| formula | case | theory | remark | ΔE_B(In 1s, initial state) with respect to the pristine-film In average [eV] | initial-state In 1s core-level binding energy shift relative to the same atom in the defect-free structure [eV] |
|---|---|---|---|---|---|
| amorphous In-Ga oxide (In:Ga = 2:1) | In atom (bonded to 5 O; 3.65 Å from the defect) at interstitial H (charge -1; as a hydroxyl; nearest metals In at 2.8 Å, In at 2.9 Å, Ga at 2.9 Å, In at 3.0 Å and In at 3.1 Å) | r²SCAN | not checked against measurements; a learned potential made the glass; metals trap two of the electrons, and in HSE06 such forms are almost never as stable as charge +1; includes a lasting rearrangement of the glass; without the cell's charged background, about 0.2 eV higher per unit of positive charge; with the core hole its sign may differ | 0.13 | 0.09 |
| amorphous oxide of In and Ga in the atomic ratio 3:1 | In atom (bonded to 6 O; to 5 O without the defect; 3.69 Å from the defect) at an O vacancy holding one H (charge +1; as H on metal; the missing O was bonded to 4 In; nearest metals In at 2.2 Å, In at 2.3 Å, In at 2.3 Å, In at 2.4 Å and In at 3.6 Å) | r²SCAN | not checked against measurements; a learned potential made the glass; without the cell's charged background, about 0.2 eV higher per unit of positive charge; with the core hole its sign may differ | 0.21 | -0.17 |
| amorphous In2O3 (a-In2O3) | In atom (neighbours O at 2.13, 2.16, 2.16, 2.21 and 2.22 Å; H at 1.89 Å; nearest metal In at 3.01 Å; 1.89 Å from the defect) at two interstitial H from a split H2 (charge 0; as one H on metal and a hydroxyl; the metals nearest to either H are In at 1.9 Å, In at 2.1 Å, In at 2.6 Å, In at 2.6 Å and In at 3.1 Å) | r²SCAN | not checked against measurements; a learned potential made the glass; includes a lasting rearrangement of the glass; with the core hole its sign may differ | -0.22 | -0.35 |
| amorphous In-Ga-Zn oxide (In:Ga:Zn = 3:1:1) | In atom (bonded to 5 O; 3.46 Å from the defect) at interstitial H (charge +1; as a hydroxyl; nearest metals In at 2.6 Å, Ga at 2.7 Å, In at 2.7 Å, In at 2.8 Å and In at 2.8 Å) | r²SCAN | not checked against measurements; a learned potential made the glass; without the cell's charged background, about 0.2 eV higher per unit of positive charge; with the core hole its sign may differ | 0.06 | 0.00 |
| amorphous oxide of In and Zn in the atomic ratio 5:1 | In atom (bonded to 6 O; to 5 O without the defect; 3.78 Å from the defect) at an O vacancy (charge 0; the missing O was bonded to 3 In; nearest metals In at 1.5 Å, In at 1.9 Å, In at 2.7 Å, In at 2.8 Å and Zn at 2.9 Å) | r²SCAN | not checked against measurements; a learned potential made the glass; with the core hole its sign may differ | 0.51 | 0.14 |
| amorphous InGaZnO4 (cooled at 3 K/ps) | In atom (bonded to 6 O; 3.86 Å from the defect) at an O vacancy (charge 0; the missing O was bonded to 1 In, 1 Ga and 1 Zn; nearest metals Zn at 1.5 Å, In at 1.6 Å, Ga at 2.6 Å, Ga at 3.3 Å and In at 3.7 Å) | r²SCAN | not checked against measurements; a learned potential made the glass; with the core hole its sign may differ | -0.20 | -0.04 |
| a-In–Ga–Zn–O with cation ratio In:Ga:Zn = 1:2:1 | In atom (bonded to 6 O; to 5 O without the defect; 3.57 Å from the defect) at an O vacancy (charge 0; the missing O was bonded to 1 In and 2 Ga; nearest metals Ga at 1.6 Å, In at 1.9 Å, Ga at 2.4 Å, Zn at 2.8 Å and In at 3.6 Å) | r²SCAN | not checked against measurements; a learned potential made the glass; with the core hole its sign may differ | -0.10 | 0.16 |
| amorphous In-Ga-Zn oxide (In:Ga:Zn = 5:1:6) | In atom (neighbours O at 2.09, 2.11, 2.25 and 2.26 Å; H at 1.82 Å; nearest metal Zn at 2.86 Å; 1.82 Å from the defect) at an O vacancy with one H 2.4 Å away (charge -1; as H on metal; the missing O was bonded to 1 In and 2 Zn; the metals nearest to the vacant site are Zn at 1.5 Å, Zn at 1.6 Å, In at 2.4 Å, Zn at 2.8 Å and Zn at 2.9 Å) | r²SCAN | not checked against measurements; a learned potential made the glass; it may ionize in a larger cell; metals trap two of the electrons, and in HSE06 such forms are almost never as stable as charge +1; without the cell's charged background, about 0.2 eV higher per unit of positive charge; with the core hole its sign may differ | 0.41 | 0.52 |
| a-In–Ga–Zn–O with cation ratio In:Ga:Zn = 2:3:1 | In atom (bonded to 6 O; 3.03 Å from the defect) at interstitial H (charge -1; as H on metal; nearest metals Ga at 1.7 Å, In at 2.2 Å, Ga at 2.8 Å, Zn at 2.9 Å and In at 3.0 Å) | r²SCAN | not checked against measurements; a learned potential made the glass; usually not the lowest form at this charge; includes a lasting rearrangement of the glass; without the cell's charged background, about 0.2 eV higher per unit of positive charge; with the core hole its sign may differ | 0.21 | 0.45 |
| amorphous oxide of In and Ga in the atomic ratio 1:2 | In atom (bonded to 5 O; 3.42 Å from the defect) at an O vacancy holding one H (charge -1; as H on metal; the missing O was bonded to 2 In and 1 Ga; nearest metals In at 1.6 Å, Ga at 1.8 Å, In at 2.5 Å, Ga at 3.1 Å and Ga at 3.3 Å) | r²SCAN | not checked against measurements; a learned potential made the glass; metals trap two of the electrons, and in HSE06 such forms are almost never as stable as charge +1; without the cell's charged background, about 0.2 eV higher per unit of positive charge; with the core hole its sign may differ | -0.01 | -0.09 |
| amorphous In-Ga-Zn oxide (In:Ga:Zn = 10:1:1) | In atom (bonded to 5 O; 3.32 Å from the defect) at interstitial H (charge -1; as H on metal; nearest metals Ga at 1.6 Å, In at 2.9 Å, In at 3.1 Å, Zn at 3.2 Å and In at 3.3 Å) | r²SCAN | not checked against measurements; a learned potential made the glass; the structure isn't a minimum in HSE06; usually not the lowest form at this charge; without the cell's charged background, about 0.2 eV higher per unit of positive charge; with the core hole its sign may differ | 0.26 | 0.07 |
| a-In–Ga–Zn–O with cation ratio In:Ga:Zn = 5:1:3 | In atom (bonded to 5 O; to 6 O without the defect; 2.52 Å from the defect) at an O vacancy (charge +2; the missing O was bonded to 2 In and 2 Zn; nearest metals In at 2.1 Å, Zn at 2.4 Å, In at 2.5 Å, Zn at 2.7 Å and Zn at 2.9 Å) | r²SCAN | not checked against measurements; a learned potential made the glass; includes a lasting rearrangement of the glass; without the cell's charged background, about 0.2 eV higher per unit of positive charge; with the core hole its sign may differ | -0.09 | 0.32 |
| amorphous oxide of In and Zn in the atomic ratio 1:5 | In atom (bonded to 5 O; 2.70 Å from the defect) at interstitial H (charge -1; as a hydroxyl; nearest metals Zn at 2.5 Å, Zn at 2.6 Å, Zn at 2.6 Å, Zn at 2.7 Å and In at 2.7 Å) | r²SCAN | not checked against measurements; a learned potential made the glass; it may ionize in a larger cell; metals trap two of the electrons, and in HSE06 such forms are almost never as stable as charge +1; includes a lasting rearrangement of the glass; without the cell's charged background, about 0.2 eV higher per unit of positive charge; with the core hole its sign may differ | 0.47 | 0.08 |
| amorphous In-Ga-Zn oxide (In:Ga:Zn = 3:1:2) | In atom (bonded to 6 O; 3.79 Å from the defect) at interstitial H (charge -1; as H on metal; nearest metals Zn at 1.7 Å, In at 1.8 Å, In at 2.8 Å, In at 2.8 Å and Ga at 3.4 Å) | r²SCAN | not checked against measurements; a learned potential made the glass; usually not the lowest form at this charge; without the cell's charged background, about 0.2 eV higher per unit of positive charge; with the core hole its sign may differ | -0.30 | 0.06 |